Simulation summary

Q: What does DFT-r2SCAN give for orthorhombic Mg1 N4 Ti3 (space group Cmmm)?
A: The ε2 at 0.5 eV excluding the intraband (Drude) term is 15, the ε2 at 0.75 eV excluding the intraband (Drude) term is 4.5, the ε2 at 1 eV excluding the intraband (Drude) term is 5.1, the ε2 at 1.25 eV excluding the intraband (Drude) term is 5.0, the ε2 at 1.5 eV excluding the intraband (Drude) term is 3.5 and the ε2 at 2 eV excluding the intraband (Drude) term is 2.6.

Q: What does r2SCAN+rVV10 give for monoclinic Br2 Pa1 S2 (space group C2/m)?
A: The average volume per atom is 29.6 Å³/atom.